Computed values

2H-SiC (space group P63mc) was studied in SCAN (remark: doubtful: it includes the strain energy of another functional's geometry), where its ΔE (vs. R3m phase) equals 5.07 meV atom⁻¹.

ordered CdSe0.5Te0.5 (space group P3m1) was studied in GGA-PBE, where its ΔE (vs. R3m phase) equals 2.67 meV atom⁻¹.